| Compound | Symmetry | Case | Method | Result | expt. |
|---|---|---|---|---|---|
| Hf4Ti2SiGe3 | Amm2 | +2.4% uniaxial strain along [100] | r2SCAN | unit cell dimension a 3.827 Å; b lattice parameter 9.679 Å; c-axis length 9.658 Å; density 9.798 g cm⁻³; average nearest-neighbor distance 2.624 Å; shortest bond length from Ge to its first coordination sphere 2.512 Å | - |
| Hf2CS MAX phase | P63/mmc | -3% biaxial strain in the (0001) plane | WC | electronic density of states near the Fermi level (within about 0.2 eV) 0.155 states/eV per atom | - |
| ZrPbN$_2$ | R-3m, No. 166 | - | PET-OMAD-S (machine-learned potential) | average volume per atom 14.5 Å^3/atom | - |
| FeCr2S4 | Fd-3m | - | PBEsol | unit cell dimension a 9.701 Å; density 4.192 g cm⁻³; average nearest-neighbor distance 2.260 Å; shortest bond length from Cr to its first coordination sphere 2.358 Å; d$_{max}$ from Cr to its first coordination shell 2.358 Å | a = 9.966 Å (daubreeite, spinel type, 298 K, X-ray diffraction), density = 3.81 g/cm³ (daubréelite, measured density, natural mineral) |
| Mo$_2$W | P-1, No. 2 | at 10 GPa | r2SCAN | electronic density of states near the Fermi level (within about 0.2 eV) 0.506 states/eV per atom | - |
| AlIn$_5$P$_3$Sb$_3$ | Amm2, No. 38 | - | HSE03 | calculated bandgap energy 0.00 eV | - |
| Ag2Cd2InGa | Pm | - | PBEsol | electronic density of states near the Fermi level (within about 0.2 eV) 0.300 states/eV per atom | - |
| L10 FeNi | - | strained +2.25% in shear between [001] and [100] | PBEsol | average nearest-neighbor distance 2.463 Å; shortest bond length from Ni to its first coordination sphere 2.463 Å; d$_{max}$ from Ni to its first coordination shell 2.503 Å | - |